Crystal & Space group & System & Functional & Remark & Result \\
\hline
HfGaS & P4/nmm, tetragonal & neutral gallium vacancy, 24-atom cell, from the pure elements & LDA+SOC & doubtful: it includes the strain energy of another functional's geometry & formation energy 1.85 eV \\
HfIn$_{2}$ & - & thin film exposing the (010) face, about 14 Å thick, with Cd for the outermost In & HISS & - & electronic DOS in a window of about ±0.2 eV centered on the Fermi energy 0.446 states/eV per atom \\
(11$\bar{2}$0)-oriented Hf$_{4}$C$_{3}$ surface & R$\bar{3}$m, rhombohedral & 8.2 Å film & rVV10 & - & electron work function 3.64 eV \\
(11$\bar{2}$0)-oriented LaRuSbO$_{6}$ surface & P312, trigonal & 5.3 Å film & HSE06 & - & net magnetization 0.22 μB/atom \\
(11$\bar{2}$0)-oriented Zr$_{2}$Mo$_{2}$C$_{3}$ surface & R3m, rhombohedral & 4.7 Å film & HSE06 & doubtful: it includes the strain energy of another functional's geometry & γ$_{surf}$ 2.53 J/m2 \\
InAl4P3Sb2 & R3m & (11-20) surface, 8.2 Å film & SOGGA & - & calculated electronic band gap 0.88 eV \\
PdSnSe$_{4}$ & C2/m, monoclinic & arsenic on the selenium site (next to 2 Pd and 1 Sn), 1 in 24 & rVV10 & - & energy of substitution 0.65 eV \\
La$_{2}$Ir$_{3}$RhSi$_{4}$ & C222, orthorhombic & aluminum on the silicon site (next to 4 Ir and 1 Si), 1 in 12 & PBEsol & - & energy of substitution 0.53 eV \\
Mn$_{3}$Ni$_{2}$ & P4/mmm, tetragonal & - & HSE06 & doubtful: it includes the strain energy of another functional's geometry & enthalpy of formation -0.25 eV per atom \\
Mg$_{4}$Pt$_{2}$Ag$_{5}$Pd & Cm, monoclinic & - & MACE-MPA-0 (machine-learned potential) & - & bulk modulus B 85 GPa \\
(100)-oriented CoAl$_{3}$ surface & P4$_{2}$/mnm, tetragonal & 12.4 Å film & LDA & - & electronic DOS in a window of about ±0.2 eV centered on the Fermi energy 0.489 states/eV per atom \\
Sr2Ag4ZnAl3 & P-4m2 & Tl substituting for Al (4-fold site), 1 in 12 & HSE06 & - & energy of substitution 0.12 eV \\
ZrNiAuAl & P-3m1 & - & r²SCAN+rVV10 & - & enthalpy of formation -0.63 eV per atom \\
L12 MnPt$_{3}$ & Pm$\bar{3}$m, cubic & lead on the manganese site, 1 in 8 & HSE06 & doubtful: it includes the strain energy of another functional's geometry & energy of substitution 1.64 eV \\
(100)-oriented Mn$_{4}$GaAl surface & Cmmm, orthorhombic & 3.9 Å film & HISS & - & net magnetization 2.56 μB/atom \\
Cs2MoOBr5 & I4mm & (100) surface, 15.0 Å film & HSE06 & - & net magnetization 0.11 μB/atom \\
Hf3NbCN2 & Imm2 & - & v2-sregTM & - & electronic DOS in a window of about ±0.2 eV centered on the Fermi energy 0.431 states/eV per atom \\
VTeSe$_{4}$ & P$\bar{1}$, triclinic & - & PBEsol+DMFT & - & max. long-lived d moment (PM state) 0.222 Bohr magnetons; largest instantaneous d-shell magnetic moment 1.824 Bohr magnetons; QP mass enhancement 1.115 \\
Y$_{3}$Ga & Cmmm, orthorhombic & - & PET-MAD-S 1.6 (machine-learned potential) & - & volume per atom 28.3 Å³/atom \\
LaTi$_{2}$Zn$_{9}$ & C2/m, monoclinic & neutral titanium vacancy, 36-atom cell & PBEsol & - & electronic DOS in a window of about ±0.4 eV centered on the Fermi energy 0.580 states/eV per atom; spin polarization near E$_{F}$ -5.40 %; total magnetization of the cell 4.749 Bohr magnetons; largest single-site spin moment (m$_{max}$) 0.778 Bohr magnetons \\
(11$\bar{2}$0)-oriented Mg$_{2}$Zn$_{3}$S$_{3}$Te$_{2}$ surface & R3m, rhombohedral & 6.1 Å film & HSEsol & - & electron affinity χ 3.09 eV \\
Ca$_{3}$Pd$_{2}$Sn$_{3}$ & C2/m, monoclinic & - & PET-OMAD-S (machine-learned potential) & - & enthalpy of formation -0.73 eV per atom \\
(11$\bar{2}$0)-oriented V$_{2}$Fe surface & P$\bar{3}$m1, trigonal & 8.1 Å film & PBEsol & - & γ$_{surf}$ 3.08 J/m2 \\
Rb2PdF3Cl & Amm2 & (110) surface, 7.1 Å film & vdW-DF3-opt1 & - & electron affinity χ 3.17 eV \\
(101)-oriented ZrBi surface & P4/nmm, tetragonal & 13.4 Å film & LDA & - & electronic DOS in a window of about ±0.2 eV centered on the Fermi energy 0.699 states/eV per atom \\
TaS$_{2}$ & - & arsenic on the sulfur site in a sheet, 1 in 24 & r²SCAN+SOC & - & electronic DOS in a window of about ±0.4 eV centered on the Fermi energy 0.431 states/eV per atom \\
(110)-oriented Sc$_{4}$NiCu$_{3}$ surface & P4/mmm, tetragonal & 6.7 Å film & PBEsol & - & electron work function 3.48 eV \\
(100)-oriented AgCuAu$_{2}$Sn$_{2}$ surface & Immm, orthorhombic & 4.0 Å film & WC & doubtful: it includes the strain energy of another functional's geometry & γ$_{surf}$ 0.99 J/m2 \\
(100)-oriented HfGaAl surface & P4/nmm, tetragonal & 7.7 Å film & PBEsol & - & electronic DOS in a window of about ±0.2 eV centered on the Fermi energy 0.570 states/eV per atom \\
CsSrCaO$_{6}$I & R3, rhombohedral & - & r²SCAN & - & isotropic shear modulus μ (Hill approximation) 27.82 GPa; VRH Young's modulus 73.95 GPa; elastic constant C$_{11}$ 118.2 GPa; elastic constant C$_{12}$ 58.08 GPa; elastic constant C$_{13}$ 47.95 GPa; elastic constant C$_{33}$ 106.6 GPa \\
A15 Mo3Si & Pm-3n & Ni substituting for Mo, 1 in 24 & PBEsol & - & electronic DOS in a window of about ±0.4 eV centered on the Fermi energy 0.543 states/eV per atom \\
(100)-oriented SrSbO$_{2}$Cl surface & Cmcm, orthorhombic & 11.3 Å film & vdW-DF2 & doubtful: it includes the strain energy of another functional's geometry & γ$_{surf}$ 0.92 J/m2 \\